SevenNet-l3i5 (machine-learned potential) run on MgBe₂P₂ (101̄1) surface (P3̄m1), 14.0 Å thick finished: specific surface energy = 0.6 J/m2
r2SCAN run on GaAl₄As₂Sb₃ (1 0 0) surface (I4̄m2), 4.2 Å thick finished: specific surface energy = 0.6 J/m2